First-principles data

With DFT (r2SCAN), we obtain for trigonal lithium radium copper fluoride LiRaCuF6 (P312, No. 149) a Bader partial charge averaged over Li sites of 0.92 e, a Bader partial charge averaged over Ra sites of 1.81 e, a Bader partial charge averaged over Cu sites of 1.75 e and a Bader partial charge averaged over F sites of -0.75 e.